Simulation summary

- Si-Si bond cleavage by aqueous OH⁻ in the Si(OSiH3)(SiH3)2-SiH3 cluster model of silicon beneath its native oxide, 3 extra explicit H2O, [etchant] = 1 M, associative pathway: PBE0-D3(BJ)/SMD//B3LYP-D4 (remark: this method missed its lab check; in ωB97M-V/SMD it lies below a neighboring minimum, so is no barrier from that side) Gibbs energy of activation for TS1 measured from the separated reactants (Si-O formation and H transfer, 25 °C) 36.2 kJ/mol, G_rel of the 3rd TS (H transfer, T = 25 °C, zero at separated reactants) 12.9 kJ/mol
- amorphous Ga2O3, mean spectrum of 8 random O atoms, defect-free, quenched sample 1, 1 eV broadening, energy scale calibrated to ZnO's measured peak: r2SCAN with half a core hole (remark: such values missed their lab check; a learned potential made the glass) O K-edge onset energy (σ = 0.25 Mb) 533.08 eV, O K-edge XAS intensity-weighted average energy (IWAE, 528–548 eV) 539.54 eV, O K-edge XAS peak position (1st of 2 peaks) 535.3 eV, energy position of oxygen K-edge XANES peak 2 of 2 538.5 eV
- H2 adspecies on the Si termination of Mo3Si(110): detailed balance with unit sticking on r2SCAN+rVV10//rev-vdW-DF2 (remark: the same calculation in rev-vdW-DF2 missed its lab check on binding energies) lg(k_des/s⁻¹) at T = 200 °C 10.9, lg(k_des/s⁻¹) at T = 300 °C 11.6, lg(k_des/s⁻¹) at T = 400 °C 12.0
- an isolated pair of neutral Cl and Rb atoms, lowest electronic state found, head-on collision, by centre-of-mass energy: scalar-relativistic r2SCAN (remark: not checked against measurements) r_min(E = 1000 eV) 0.534 angstrom, r_min(E = 3000 eV) 0.3582 angstrom
- Sb substituting for one Si atom at a depth of 0.5 Å in Si-terminated tetragonal MoSi2(112): RPBE on rescaled rev-vdW-DF2 geometries (remark: the same calculation in rev-vdW-DF2 missed its lab check on pure metals) energy change on replacing one silicon atom with antimony drawn from gaseous SbH3 less 3/2 H2, the removed atom going to solid silicon -1.02 eV, solute segregation energy (zero at the corresponding site 4.4 Å deep, negative where this site is more stable) -1.85 eV
- gas-phase reaction SnMe3(nBu) → SnHMe3 + C4H8, C4H8: 1-butene: transition-state theory on ωB97M(2)//PBE0-D3(BJ) (remark: not checked against measurements) log10(k∞/s⁻¹) at 200 °C -22.3, log10(k∞/s⁻¹) at 300 °C -16.0, log10(k∞/s⁻¹) at 400 °C -11.6
- amorphous indium gallium zinc oxide with an atomic ratio of In:Ga:Zn = 3:1:2, O atom (bonded to 3 In and 1 Zn; to 2 In and 1 Zn without the defect; 2.96 Å from the defect) at interstitial H (charge -1; as H on metal; nearest metals In at 1.7 Å, In at 3.1 Å, In at 3.3 Å, Ga at 3.6 Å and Zn at 3.7 Å): LAK on r2SCAN geometries (remark: such values missed their lab check; a learned potential made the glass; usually not the lowest form at this charge) ¹⁷O quadrupolar coupling constant C_Q -3.13 MHz
- silicon, nearest-neighbor F_i–Va_Si pair, charge 0, spin 1/2, about Cs symmetry, nucleus: Si with 4 Si at 2.36 Å, 5.85 Å from the atom with the most spin, mean of 2 alike: PBEsol on HSE06 geometries (remark: the isotropic part lacks core polarization) ²⁹Si isotropic hyperfine coupling constant -19.8 MHz, ²⁹Si anisotropic hyperfine parameter b (with A∥ = a + 2b) -2.03 MHz
- one Mn atom on freestanding single-layer graphene hosting a DV(555-777) defect: HSE06+rVV10 on r2SCAN+rVV10 geometries (remark: the same calculation in r2SCAN+rVV10 missed its lab check; a lower path may be missing) transition-state energy for penetration relative to the free atom 2.47 eV, ETS for penetration vs. adatom on the pristine sheet 2.50 eV
- uncovered (111) face of iridium, C atom (in C2H6N; bonded to 3 H and N; one of 2 alike) of the adsorbed product of the step Hf(NMe2)4 → Hf(NMe2)3* + NMe2*, adsorbed at an areal density of 0.98/nm²: PBEsol ΔSCF on r2SCAN+rVV10 geometries (remark: not checked against measurements; the product may have lower forms) C 1s core-level shift (CLS) referenced to C with 3 H and one N as neighbors in the free Hf(NMe2)4 molecule, with the adsorbate-free substrate's work function added -0.25 eV
- indium gallium zinc oxide (space group R3m), Mg_i, ordered approximant, net defect charge +2 e: hybrid DFT (HSE06) minimum principal value of the onsite force-constant tensor Φii of the magnesium atom 9.5 eV/Å², middle eigenvalue of the on-site force-constant matrix of Mg 12.5 eV/Å², Mg self-force constant along the stiffest principal axis 12.5 eV/Å²
- Al-on-Ta antisite defect 4.0 Å under the Al-terminated (110) face of Al3Ta: rev-vdW-DF2 (remark: this method missed its lab check on pure metals) substitutional energy of Al at the Ta site (μ_Al and μ_Ta from the pure solids) 1.89 eV
- YAG (yttrium aluminum garnet), Mg_Y: DD-RSH-CAM (remark: this method missed its lab check) maximum stable charge state 3 e, minimum stable charge q_min -1 e
- theta-Al2O3 (space group C2/m), N on O's site, charge +2, spin 1/2, on the O site with 3 Al at a mean 1.83 Å, about C1 symmetry, nucleus: O with 1 N at 1.38 Å and 2 Al at 1.85 to 2.24 Å, 1.38 Å from the atom with the most spin: r2SCAN on HSE06 geometries (remark: in a test radical the isotropic part was over 25% off the all-electron value) isotropic hyperfine interaction with the oxygen-17 nucleus -34.6 MHz, b(¹⁷O) in A∥ = a + 2b -35.3 MHz
- uncovered (0001) face of ruthenium, F atom (bonded to Si; one of 2 alike) of intact adsorbed SiF2, adsorbed at an areal density of 0.99/nm²: PBEsol ΔSCF on r2SCAN+rVV10 geometries (remark: its lab check passed, but had no case like this) F 1s binding energy (referenced to the Fermi level, calibrated to one measured line) 685.10 eV
- gas-phase reaction TiCl4 + C6H5OH → Ti(OC6H5)Cl3 + HCl, second reactant: a molecular model of a phenolic hydroxyl; surface modeled: an oxidised carbon mask, or a resist: ωB97X-D3(BJ) length of the new titanium–oxygen bond in the first reaction product 1.73 angstrom, Ti–O Mayer bond order in the first product (new bond) 1.08, Hirshfeld charge q(Ti) in the first product 0.49 e, length of the new hydrogen–chlorine bond in the second reaction product 1.28 angstrom, Mayer bond order (MBO) of the newly formed H–Cl bond in the second product 0.99
- Ir(CH2CHCH2)(CH2CHCH) adsorbed at the (011) face of IrSi with Si termination (axis convention b < a < c): r2SCAN+rVV10//rev-vdW-DF2 (remark: the same calculation in rev-vdW-DF2 missed its lab check) formation energy (reference species: Ir(s), CH4(g), H2(g)) 5.39 eV
- gaseous W(CO)4(N2)⁺, doublet, cation of: tetracarbonyl(dinitrogen)tungsten: ωB97X-D3(BJ) Hirshfeld atomic charge of W 0.37 e, minimum Hirshfeld fragment charge of one carbonyl ligand 0.09 e, most positive carbonyl ligand charge (Hirshfeld) 0.12 e, Hirshfeld charge on the dinitrogen ligand 0.20 e, unpaired spin population on tungsten from Hirshfeld analysis 0.68, lowest Hirshfeld ligand spin population ρs(CO) 0.02
- the reaction Al(Me-amd)Cl* → AlCl* + Me-amd* on Al/Sc-terminated Al3Sc(111), Me-amd: N,N'-dimethylacetamidinate: rev-vdW-DF2 (remark: this method puts whole depositions too far uphill) energy change of the surface reaction, each species adsorbed on its own 0.18 eV
- amorphous indium gallium zinc oxide with an atomic ratio of In:Ga:Zn = 2:2:1, O atom (bonded to 2 In, 1 Ga and 1 Zn; 3.93 Å from the defect) at interstitial H (charge +1; as a hydroxyl; nearest metals Ga at 2.5 Å, Ga at 2.5 Å, In at 2.6 Å, Ga at 2.7 Å and In at 3.1 Å): DFT (r2SCAN) (remark: not checked against measurements; a learned potential made the glass; without the cell's charged background, about 0.2 eV higher per unit of positive charge; with the core hole its sign may differ) initial-state O 1s core-level shift (CLS) from the mean O binding energy in the defect-free film 0.71 eV, initial-state O 1s core-level shift (CLS) from the same atom's binding energy in the pristine structure -0.10 eV
- threefold-coordinated N with a dangling bond (bonded to two Ga and one Al) near Si3N4/Al0.25Ga0.75N interfaces on polar Al0.25Ga0.75N faces, 1.0 Å from the Si3N4/N-face Al0.25Ga0.75N(000-1) interface (interface 2), on the Al0.25Ga0.75N side: DFT (r2SCAN) (remark: one site in one model; a metastable level in HSE06; the defect moves or rebonds away from this site; a nearby site is lower; a lower state of another sort isn't counted; the same calculation in HSE06 failed its lab check on Si and SiC) thermodynamic charge-state transition energy (0/-1) from the valence band top of Al0.25Ga0.75N 0.63 eV
- I in place of one Si atom in the top plane of the Si-terminated MnP-type RhSi(011) surface, shortest axis b, longest axis c, iodine relaxes out of the lattice site: r2SCAN+rVV10 on rescaled rev-vdW-DF2 geometries (remark: the same calculation in rev-vdW-DF2 missed its lab check on pure metals) substitution energy of I for Si (I referenced to gas-phase HI minus ½ H2, Si to solid Si) -0.38 eV
- amorphous In-Ga oxide (In:Ga = 1:5), Ga atom (neighbours O at 1.88, 1.90, 1.98, 1.98 and 2.01 Å; nearest metal Ga at 2.88 Å; 4.74 Å from the defect) at an O vacancy holding one H (charge 0; as H on metal; the missing O was bonded to 3 Ga; nearest metals Ga at 1.9 Å, Ga at 1.9 Å, Ga at 2.0 Å, Ga at 3.1 Å and Ga at 3.6 Å): DFT (r2SCAN) (remark: a learned potential made the glass; this form is never the stable one in HSE06) Ns↑ − Ns↓ in the atom's PAW sphere 0.003 electrons, spin-up minus spin-down p occupancy of the atom's PAW sphere 0.001 electrons, d spin density integrated over the atom's PAW sphere 0.000 electrons
- dangling bond of Si3≡Si• type near the Si(001)/SiO2 interface, d_int = 0.8 Å (in Si, from interface #2): hybrid DFT (HSE06) (remark: one site in one model) total spin magnetisation in charge state +1 0.00 μ_B, shortest bond distance from the Si atom, to a neighboring Si, charge state +1 2.296 angstrom, IAO charge of the Si atom, charge state +1 0.22 e